Calculated properties

According to PBEsol, the (110) surface of MgAgBi [F-43m] (11.7 Å film) has an E_surf of 0.62 J/m².